DFT results

* Pr2SiO4(CN2) (space group P-1, triclinic): HSE (remark: 4f levels left out) theoretical minimum direct energy gap 5.13 eV
* scandium zirconium palladium germanide Sc2ZrPd4Ge4 (space group Immm, orthorhombic): r²SCAN real part of the dielectric function at 633 nm 4.2, imaginary part of the dielectric function at 633 nm 18
* intermetallic Pt9InSn2 (space group P4/mmm, tetragonal): r²SCAN per-atom electron population of the occupied Sn(5s) states 1.4, centre of gravity of the occupied Sn 5s states with respect to the Fermi energy -8.02 eV, per-atom electron population of the occupied Sn(5p) states 2.5, centre of gravity of the occupied Sn 5p states with respect to the Fermi energy -5.31 eV
* intermetallic RhPd4Pt5 (space group P4/mmm, tetragonal): r²SCAN E_f 0.0 eV/atom
* MgPd15Cu4 (space group P4/mmm): r²SCAN average net Bader charge per Mg atom 1.62 e, average net Bader charge per Pd atom -0.19 e, average net Bader charge per Cu atom 0.31 e
* VOI (space group Pmmn, orthorhombic): r2SCAN+U+rVV10 average net Bader charge per V atom 1.79 e, average net Bader charge per O atom -1.30 e, average net Bader charge per I atom -0.49 e
* intermetallic LaNiAl6 (space group P4/mmm, tetragonal): r²SCAN absorptive part ε_2 of the interband dielectric function averaged from 800 to 2500 nm 35
* La6Al2CO (space group Fm-3m, cubic): r²SCAN reflectivity (450 nm) 51 %, reflectivity (550 nm) 50 %, reflectivity (633 nm) 61 %, reflectivity (650 nm) 62 %
* lanthanum iridium palladium germanide LaIrPdGe2 (space group P4/nmm, tetragonal): r²SCAN per-atom electron population of the occupied Pd(4d) states 9.3, centre of gravity of the occupied Pd 4d states with respect to the Fermi energy -3.36 eV, per-atom electron population of the occupied Ge(4s) states 1.4, centre of gravity of the occupied Ge 4s states with respect to the Fermi energy -9.01 eV, per-atom electron population of the occupied Ge(4p) states 2.8, centre of gravity of the occupied Ge 4p states with respect to the Fermi energy -3.39 eV
* K2Na3P3O10 (space group C2/c, monoclinic): r²SCAN slope of E_g versus pressure 74.5 meV/GPa, theoretical dE_g/d ln V -3.15 eV, theoretical rate of change of the minimum vertical gap with the natural logarithm of volume -3.15 eV, bulk modulus of elasticity 42.3 GPa
* CaGe4O9 (space group C2, monoclinic): r2SCAN + SOC spin-splitting energy ΔE (VB) 4 meV, CB spin splitting 0.00 meV
* LuMnF7 (space group P21/m): r2SCAN+U per-atom electron population of the occupied F(2p) states 5.5, DOS-weighted average of E − E_VBM over occupied F 2p states -2.22 eV
* BaV(PO4)2 (space group C2/m, monoclinic): r2SCAN+U average Bader volume per Ba atom 24.8 Å³, average Bader volume per V atom 6.7 Å³, average Bader volume per P atom 2.8 Å³, average Bader volume per O atom 15.4 Å³
* Zr2Pd2CuAgIn2 (space group P-4m2, tetragonal): r²SCAN average Bader volume per Zr atom 14.3 Å³, average Bader volume per Pd atom 20.8 Å³, average Bader volume per Cu atom 15.9 Å³, average Bader volume per Ag atom 19.2 Å³, average Bader volume per In atom 18.5 Å³
* sodium cerium telluride Na5Ce3Te8 (space group R-3m, rhombohedral): r2SCAN+rVV10 Ce–Te nearest-neighbor distance 3.10 Å, Na–Te nearest-neighbor distance 3.18 Å
* CaNi2(PO4)2 (space group R-3, rhombohedral): r2SCAN+U V/N 11 A^3/atom
* RaLaF5 (space group C2/c): HSE theoretical minimum direct energy gap 8.97 eV, theoretical band-gap energy (incl. SOC) 8.85 eV, theoretical spin-orbit-corrected direct band-gap energy 8.85 eV
* intermetallic Ca5AgAu2 (space group I4/mcm, tetragonal): r²SCAN Im ε_inter at ħω = 3 eV 1.8, Im ε_inter at ħω = 5 eV 3.6
* La6Pd2In (space group Immm): r²SCAN La–Pd nearest-neighbor distance 2.86 Å, Pd–In nearest-neighbor distance 3.23 Å, La–In nearest-neighbor distance 3.31 Å
* yttrium aluminum germanide Y12Al7Ge (space group I4/mcm, tetragonal): r²SCAN bulk modulus B_0 62 GPa
* Rb2Se2S (space group Cmc21): r2SCAN+rVV10 per-atom electron population of the occupied Rb(4p) states 6.0, DOS-weighted average of E − E_VBM over occupied Rb 4p states -10.87 eV, per-atom electron population of the occupied Se(4p) states 4.7, DOS-weighted average of E − E_VBM over occupied Se 4p states -1.85 eV, per-atom electron population of the occupied S(3p) states 4.3, DOS-weighted average of E − E_VBM over occupied S 3p states -3.56 eV
* lithium gadolinium chromium oxide LiGdCr2O8 (space group I-4m2, tetragonal): r²SCAN net spin moment 0.6 μ_B/atom
* intermetallic TaFeNiAl (space group F-43m, cubic): r²SCAN real part of the dielectric function at 633 nm 12, imaginary part of the dielectric function at 633 nm 25
* FeRu2(CO)6Cl6·8H2O (space group P-1): r2SCAN+U+rVV10 E_f -1.0 eV/atom